* clean Cu(111) surface, reaction HfCp(OMe)3 → Hf(OMe)3* + C5H5* (HfCp(OMe)3 = (cyclopentadienyl)trimethoxohafnium) at a full inhibitor layer of butanethiol (bound by BuSH → C4H9S* + ½ H2; 6.1 per nm²), 1.48 nm² periodic slab model: rev-vdW-DF2//r2SCAN+rVV10 (remark: not checked against measurements; a structure isn't fully relaxed; a surface atom is drawn up, over an unknown barrier; from a constrained structure, not a true saddle; its electronic state is in doubt) energy of the transition state with respect to the separated reactants 3.77 eV, activation barrier from the adsorbed state 4.16 eV, ΔETS, inhibited minus uninhibited surface, each at its best site 3.79 eV
* clean Ru(0001) surface, reaction Ru(EtCp)2 → C14H17Ru* + H* (by C-H scission; Ru(EtCp)2 = bis(ethylcyclopentadienyl)ruthenium) at a full inhibitor layer of 1,3-diisopropylimidazol-2-ylidene (bound by IiPr → C9H15N2* + ½ H2; 1.9 per nm²), less one molecule per cell,, 1.57 nm² periodic slab model: optB88-vdW//r2SCAN+rVV10 (remark: not checked against measurements) energy of the transition state with respect to the separated reactants -0.71 eV, activation barrier from the adsorbed state 0.04 eV, ΔETS, inhibited minus uninhibited surface, each at its best site 0.96 eV, reaction energy from the separated reactants to the adsorbed products -1.41 eV
* TiN(111), with a full layer of O in the places of the next N, and H on one O in three, carrying the product of O-H* + MoOF4 → O-MoOF3* + HF, reaction MoOF3* + H2 → MoHOF2* + HF, 0.93 nm² cell: RPBE//r2SCAN+rVV10 (remark: not checked against measurements; the reference surface relaxed to a lower form) energy of the transition state with respect to the separated reactants 1.40 eV, reaction energy from the separated reactants to the adsorbed products 1.00 eV, ΔE, separated reactants → separated products 0.96 eV, energy of desorption of the volatile product -0.04 eV
* clean W(110) surface, reaction Ta(NtBu)(NMe2)3 → Ta(NtBu)(NMe2)2* + NMe2* (Ta(NtBu)(NMe2)3 = (tert-butylimido)tris(dimethylamido)tantalum) at a full inhibitor layer of butanethiol (bound by BuSH → C4H9S* + ½ H2; 6.1 per nm²), 1.48 nm² periodic slab model: r2SCAN+rVV10 (remark: not checked against measurements; from a constrained structure, not a true saddle) energy of the transition state with respect to the separated reactants 8.42 eV, activation barrier from the adsorbed state 9.01 eV, ΔETS, inhibited minus uninhibited surface, each at its best site 12.74 eV
* amorphous HfO2 film surface with an areal OH density of 6.7/nm², reaction [C8H17O3P]H* + HfCp(NMe2)3 → [C8H17O3P]Hf(C5H5)(NMe2)2* + HNMe2 (HfCp(NMe2)3 = (cyclopentadienyl)tris(dimethylamido)hafnium) at a full inhibitor layer of octylphosphonic acid (bound by OctPO3H2 + OH* → PC8H17O3* + H* + H2O; 5.0 per nm²), less one molecule per cell,, 1.19 nm² periodic slab model: HSE06-D3(BJ)//r2SCAN+rVV10 (remark: not checked against measurements; from a constrained structure, not a true saddle; one patch of a glass that a learned potential made; the reference layer relaxed to a lower form) energy of the transition state with respect to the separated reactants 4.31 eV, activation barrier from the adsorbed state 5.05 eV
* amorphous SiO2 film surface with an areal OH density of 4.1/nm², reaction O-H* + HfCl4 → O-HfCl3* + HCl at a full inhibitor layer of (dimethylamino)dimethyl(3,3,3-trifluoropropyl)silane (bound by SiMe2(C2H4CF3)(NMe2) + H* → SiC5H10F3* + C2H7N; 2.1 per nm²), less one molecule per cell,, 1.45 nm² periodic slab model: ωB97M-V//r2SCAN+rVV10 (remark: not checked against measurements; one patch of a glass that a learned potential made; the slab has a lower form) energy of the transition state with respect to the separated reactants -0.26 eV, activation barrier from the adsorbed state 0.76 eV, ΔETS, inhibited minus uninhibited surface, each at its best site 0.46 eV, reaction energy from the separated reactants to the adsorbed products -0.71 eV, ΔE, separated reactants → separated products -0.30 eV